Calculated properties

Formula, Space group, Theory, Result
monoclinic Li₄NiPdO₆, "C2, monoclinic", HSE06, calculated least direct gap 3.00 eV; calculated band gap with spin-orbit coupling 2.71 eV
monoclinic potassium tungstate, "C2/m, monoclinic", r2SCAN shifted to the HSE06 gap, refractive index at long wavelengths 1.71; electronic permittivity 2.91; refractive index at 589 nm 1.73; birefringence at long wavelengths 0.012; birefringence at 589 nm 0.013; Abbe number 42
orthorhombic HfRhSi, "Pnma, orthorhombic", r²SCAN, elastic constant (C11) 328 GPa; elastic constant (C12) 141 GPa; elastic constant (C13) 125 GPa; elastic constant (C22) 303 GPa; elastic constant (C23) 163 GPa; elastic constant (C33) 342 GPa
SrLaAuTe3, Pnma, r2SCAN+rVV10, electron mass (along b) 0.42 m_e; electron mass (along c) 1.2 m_e; electron mass (along a) 1.4 m_e
tetragonal CeBi₂Cu₂O₄S₂, "I4/mmm, tetragonal", r²SCAN, "electrons per atom (filled shells, S 3p) 5.0; band centre from the Fermi level (filled shells, S 3p) -3.60 eV"
monoclinic Zr₂ZnP, "P2₁/m, monoclinic", r²SCAN, mean interband ε2 from 800 to 2500 nm 25
Pt8Au, Immm, r²SCAN, interband ε2 (0.5 eV) 120; interband ε2 (0.75 eV) 69; interband ε2 (1 eV) 49; interband ε2 (1.25 eV) 37; interband ε2 (1.5 eV) 29; interband ε2 (2 eV) 19
La4ZnSn8, Pmm2, r²SCAN, volume 28.8 Å³/atom